| compound | symmetry | system | method | mean density of states in a window of roughly ±0.4 eV centred on E_F [states/eV per atom] | spin polarisation in the vicinity of the Fermi level [%] | total spin moment per cell [μB] | maximum site-projected spin moment [μB] |
|---|---|---|---|---|---|---|---|
| HfTiV₂O₈ | Pm | chlorine at the oxygen position (site 6 of 8), 12.5% Cl-doped | LAK | 0.119 | 100 | 3 | 1.648 |